{"formula": "stannite-type Cu₂HgSiTe₄", "case": "In_Si center, 1 in 5", "xc": "DFT-PBEsol", "remark": "doubtful", "substitution energy [eV]": -0.51}
{"formula": "Ag₄AlLa₅", "sg": "#123", "case": "Tl_Al center, 1 in 4", "xc": "BEEF-vdW", "remark": "doubtful: it includes the strain energy of another functional's geometry", "substitution energy [eV]": 0.11}
{"formula": "TiAl3-type InPd₃", "case": "Re_In center, 1 in 8", "xc": "MACE-MPA-0 (machine-learned potential)", "substitution energy [eV]": 2.37}
{"formula": "BaSi₂", "sg": "#191", "case": "W_Si center, 1 in 24", "xc": "DFT (r2SCAN)", "remark": "doubtful", "substitution energy [eV]": 1.74}
{"formula": "Al₂MoRu₃", "sg": "#123", "case": "Zn_Al center, 1 in 8", "xc": "MACE-MPA-0 (machine-learned potential)", "substitution energy [eV]": 1.56}
{"formula": "SrPSe3", "sg": "P21/c", "case": "Te substituting for Se (site 2 of 3), 1 in 24", "xc": "r2SCAN+D3(BJ)-ATM", "substitution energy [eV]": 0.67}
{"formula": "willemite (O₄SiZn₂)", "case": "Sb_Zn center (site 2 of 2), 1 in 12", "xc": "DFT (LDA)", "remark": "doubtful: it includes the strain energy of another functional's geometry", "substitution energy [eV]": 3.66}
{"formula": "CrMnV₂", "sg": "#123", "case": "Zn_Mn center, 1 in 8", "xc": "DFT (r2SCAN)", "substitution energy [eV]": 0.86}
{"formula": "AgGe₄Ni₃Y₂", "sg": "#21", "case": "Si_Ge center (site 2 of 3), 1 in 12", "xc": "DFT (LDA)", "remark": "doubtful: it includes the strain energy of another functional's geometry", "substitution energy [eV]": -0.39}
{"formula": "Ni₃PtSi₅", "sg": "#156", "case": "Co_Ni center (next to 1 Pt and 7 Si), 1 in 12", "xc": "hybrid DFT (HSE06)", "substitution energy [eV]": 0.33}
{"formula": "PtSe₂Te₂Zr", "sg": "#156", "case": "P_Se center (next to 3 Zr), 1 in 8", "xc": "rVV10", "substitution energy [eV]": 1.00}
{"formula": "O₆Ta₃Ti", "sg": "#148", "case": "Cl_O center (4-fold site), 1 in 24", "xc": "r2SCAN+D3(BJ)-ATM", "remark": "doubtful: it includes the strain energy of another functional's geometry", "substitution energy [eV]": 3.89}
{"formula": "Si₃SrZn₄", "sg": "#123", "case": "Ba_Sr center, 1 in 4", "xc": "PET-MAD-S 1.6 (machine-learned potential)", "substitution energy [eV]": -0.04}
{"formula": "CaGa₄O₇", "sg": "#15", "case": "W_Ca center, 1 in 4", "xc": "OFR2", "remark": "doubtful: it includes the strain energy of another functional's geometry", "substitution energy [eV]": 8.08}
{"formula": "Mn₃Ni₂O₈", "sg": "#12", "case": "Fe_Ni center, 1 in 8", "xc": "hybrid DFT (HSE06)", "substitution energy [eV]": -0.38}
{"formula": "MoPdTa₂", "sg": "#123", "case": "W_Mo center, 1 in 8", "xc": "PET-OMat-S (machine-learned potential)", "substitution energy [eV]": 0.24}
{"formula": "AlC₃Y₃", "sg": "#51", "case": "B_C center (next to 1 Al), 1 in 12", "xc": "hybrid DFT (HSE06)", "substitution energy [eV]": 1.02}
{"formula": "As₄GeS₃Y₈", "sg": "#166", "case": "Sb_As center (site 2 of 2), 1 in 8", "xc": "DFT (r2SCAN)", "substitution energy [eV]": 1.33}
{"formula": "IrGe4", "sg": "P3121", "case": "Ta substituting for Ge (site 2 of 3), 1 in 24", "xc": "hybrid DFT (HSE06)", "substitution energy [eV]": 0.78}
{"formula": "Ge4Si5C3", "sg": "P3m1", "case": "Bi substituting for Ge (site 1 of 4), 1 in 12", "xc": "DFT-PBEsol", "substitution energy [eV]": 0.99}
{"formula": "ScTiCo2", "sg": "P4/mmm", "case": "Y substituting for Sc, 1 in 8", "xc": "DFT-PBEsol", "substitution energy [eV]": 0.84}
{"formula": "In3GaAs4", "sg": "Amm2", "case": "Ge substituting for Ga, 1 in 4", "xc": "hybrid DFT (HSE06)", "remark": "doubtful: it includes the strain energy of another functional's geometry", "substitution energy [eV]": 1.51}
{"formula": "AsIn₅P₂Sb₂", "sg": "#8", "case": "Se_P center, 1 in 6", "xc": "DFT (LDA)", "remark": "doubtful: it includes the strain energy of another functional's geometry", "substitution energy [eV]": -0.03}
{"formula": "MgRh₂Si₂Zn₃", "sg": "#156", "case": "As_Si center (site 1 of 2), 1 in 8", "xc": "PET-OMat-S (machine-learned potential)", "substitution energy [eV]": 0.60}